[r²SCAN] amorphous In-Zn-O with In:Zn = 1:3, Zn atom (with a share of the trapped electrons; neighbours O at 1.98, 2.03 and 2.08 Å; nearest metal Zn at 2.86 Å; 4.31 Å from the defect) at interstitial H (charge -1; as a hydroxyl; nearest metals In at 2.4 Å, In at 2.5 Å, Zn at 2.6 Å, Zn at 2.8 Å and In at 3.0 Å) (remark: a learned potential made the glass; it may ionize in a larger cell; metals trap two of the electrons, and in HSE06 such forms are almost never as stable as charge +1): Δns in the atomic sphere relative to the same atom without the defect = 0.07
[optB88-vdW//rev-vdW-DF2] surface reaction CHCCHCHO(ads) + O(ads) → CHCCHCO(ads) + OH(ads) on Rh(100) (remark: not checked against measurements): reaction energy with each species adsorbed separately = 0.04 eV
[rev-vdW-DF2] solid C15H39N4SbSi3 (SMILES C[Si](C)(C)[N]1CCN2CC[N]([Si](C)(C)C)[Sb]1[N]([Si](C)(C)C)CC2), molecular crystal, space group R-3, 2 formula units per primitive cell (remark: this method missed its lab check on differences between like compounds; probably too high, as the crystal has no thermal expansion or disorder): Δ_subS at 298 K and 1 bar = 255 J/(mol K)
[r²SCAN] amorphous In-Zn-O with In:Zn = 1:5, Zn atom (bonded to 4 O; 3.94 Å from the defect) at an O vacancy holding two H (charge +2; as one H on metal and a hydroxyl; the missing O was bonded to 4 Zn; nearest metals Zn at 1.9 Å, Zn at 2.0 Å, Zn at 2.2 Å, Zn at 2.4 Å and Zn at 2.7 Å) (remark: such values missed their lab check; a learned potential made the glass; the sign means little, as η is near 1): QCC C_Q for Zn-67 = 20.1 MHz, EFG asymmetry parameter η = 0.94
[rev-vdW-DF2] Re(0001) (clean surface), ordered monolayer of the carboxylic acid C7H6O2 (R-COOH → RCOO* + ½ H2, R = phenyl), 5.08 molecules per nm², 2 per cell (remark: this kind of calculation missed its lab check; such tilts were far too large): average cant angle of the tails, measured from the surface normal = 5.5 deg
[r2SCAN+rVV10//rev-vdW-DF2] reaction Ru(Me-amd)2(CO)2* → Ru(Me-amd)(CO)2* + Me-amd* on Ru(0001) precovered with 1.3 Me-amd per nm², 1.59 nm² cell, Me-amd: N,N'-dimethylacetamidinate (remark: the same calculation in rev-vdW-DF2 missed its lab check on clean surfaces' barriers; the search may have missed a lower arrangement of the layer): ETS − EIS, with the adsorbed reactant as initial state = 0.41 eV, transition-state energy relative to the gas-phase reactant = -4.56 eV
[r2SCAN (VASP)] cubic scandium trialuminide (Al3Sc) in Pm-3m, nickel on an aluminum site at a coherent twin boundary (CTB) on (111), a mirror twin: relaxation volume far from the fault = -6.0 Å3
[HSE06] Aurivillius-phase SrBi2Ta2O9 in Cmc21, Si on Sr's site: Si–O nearest-neighbour bond length for charge +2 = 1.65 Å, off-center distance of the Si dopant, charge state +2 = 1.06 Å, Si–O nearest-neighbour bond length for charge 0 = 1.78 Å, off-center distance of the Si dopant, charge state 0 = 0.79 Å
[optB86b-vdW on r2SCAN geometries] orthorhombic molybdenum mononitride (MoN) in Pnma, magnesium diffusing by the vacancy mechanism, on Mo's site, paired with a vacancy of Mo, axes b < c < a (remark: the same calculation in r2SCAN missed its lab check; the perfect host can distort, which makes this less sure; a structure wasn't relaxed in its final electronic state): Q at fixed vacancy concentration = 2.79 eV
[binary-encounter-Bethe (BEB) theory on G0W0 levels//ωB97X-D3(BJ)] gaseous MoO(NH2)2, name: diamidooxomolybdenum (remark: not checked against measurements; a ground state's spin is unsure): total electron-impact ionization cross section at 50 eV = 12.3 Å², total electron-impact ionization cross section at 70 eV = 13.0 Å², total electron-impact ionization cross section at 100 eV = 12.8 Å², total electron-impact ionization cross section at 200 eV = 10.4 Å², total electron-impact ionization cross section at 500 eV = 6.21 Å², total electron-impact ionization cross section at 1000 eV = 3.79 Å²
[r2SCAN+rVV10] zincblende ZnS(110) surface with one H2S adsorbed per surface Zn atom and 1/3 of the molecules dissociated to SH + H, gain peak (mostly the antisymmetric deformation of CH3 bonded to Si; the higher in wavenumber of 2 such) in the infrared difference spectrum (after less before, reacting groups only, field normal to the surface, 20 cm-1 line width) of the step S-H* + SiMe3(NMe2) → S-SiMe3* + HNMe2, 1.2 nm² cell (remark: the product may have lower forms): harmonic vibrational wavenumber ν̃ = 1449 1/cm
[r²SCAN] cubic SrTiO3 (Pm-3m) with La on 3.7% of the Sr sites (6.2×10²⁰ cm⁻³), periodic array of neutral dopants, at the undoped r2SCAN lattice, no spin-orbit coupling (remark: not checked against measurements; forms that distort the whole host were lower): doped-to-undoped band velocity ratio at the Fermi surface, corrected for supercell band folding = 0.98, Bloch character of the unfolded band at the Fermi energy = 99 %, La contribution to the band at the Fermi level = 0.2 %, Fermi-surface band character from the original atom on the dopant site, before substitution = 0.1 %